First-principles data

Crystal & Symmetry & Functional & Result & observed \\
\hline
lime (CaO) & - & r²SCAN+D4 & mean electronic relative permittivity 3.525; long-wavelength refractive index (mean over directions) 1.877; birefringence (extraordinary less ordinary index) 0.000 & electronic permittivity 3.4 (square of refractive index), refractive index 1.84 (lime, cubic, at 589 nm) \\
SrCa5Se6 & C2/m & DFT (r2SCAN) & mean electronic relative permittivity 5.016; long-wavelength refractive index (mean over directions) 2.240 & - \\